Computed values

[GGA-PBEsol] PtCuAl3 (P3m1), Pd(Pt) center, (0001)-oriented, in-plane biaxial strain of +2%, 1 of 9 sites doped (remark: doubtful): density of states within about 0.4 eV of the Fermi level = 0.243 states/eV per atom
[GGA-PBE] GeSb2Te4 (R-3m): density of states within about 0.4 eV of the Fermi level = 0.460 states/eV per atom
[LAK] RuRh2 (P-3m1): density of states within about 0.4 eV of the Fermi level = 1.035 states/eV per atom
[optB88-vdW] NbMo3S8 (P-6m2), V(S)^{0} center (site 4 of 4), 36-atom supercell: density of states within about 0.4 eV of the Fermi level = 0.211 states/eV per atom
[vdW-DF-C09] W4MoC5 (Cm): density of states within about 0.4 eV of the Fermi level = 0.180 states/eV per atom
[r²SCAN] Ti3AlC2 (P6_3/mmc), B(C) center, dopant: B, 25%: density of states within about 0.4 eV of the Fermi level = 0.422 states/eV per atom
[GGA-PBE] FePd (R-3m), V(Pd)^{0} center, 32-atom supercell: density of states within about 0.4 eV of the Fermi level = 1.014 states/eV per atom, spin polarisation near the Fermi level = -65.16 %, net spin moment of the cell = 50.64 μB, largest spin moment on one atom = 2.943 μB
[PBE+D3(BJ)] TiMoS2Se2 (P-6m2), Br(S) center, on 1 of 8 sublattice sites: density of states within about 0.4 eV of the Fermi level = 0.419 states/eV per atom
[PBE+D3(BJ)] TiSnSe4 (P2/m), Bi(Sn) center, on 1 of 4 sublattice sites: density of states within about 0.4 eV of the Fermi level = 0.336 states/eV per atom
[GGA-PBEsol] BaCu2As2 (I4/mmm), Sn(As) center, on 1 of 10 sublattice sites: density of states within about 0.4 eV of the Fermi level = 0.403 states/eV per atom
[GGA-PBEsol] BaPtSb (P-6m2), P(Sb) center, on 1 of 8 sublattice sites: density of states within about 0.4 eV of the Fermi level = 0.621 states/eV per atom
[GGA-PBE] NbSe2, As substituting for Se in a sheet, under -0.75% of biaxial strain in its plane, 12.5% As: density of states within about 0.4 eV of the Fermi level = 0.818 states/eV per atom
[GGA-PBEsol] LaPd2In (P6_3/mmc): density of states within about 0.4 eV of the Fermi level = 0.530 states/eV per atom
[PW91] Ti3Fe5 (Im-3m): density of states within about 0.4 eV of the Fermi level = 0.672 states/eV per atom, spin polarisation near the Fermi level = 22.88 %, largest spin moment on one atom = 2.430 μB
[GGA-PBEsol] In2NAs (R3m): density of states within about 0.4 eV of the Fermi level = 0.186 states/eV per atom
[AM05] TiTaC2 (P2/m): density of states within about 0.4 eV of the Fermi level = 0.293 states/eV per atom